Computed values

Within SevenNet-0 (machine-learned potential), ordered Cd0.8Hg0.2O in I4/m, No. 87 is found to have an average volume per atom of 14.0 A^3/atom.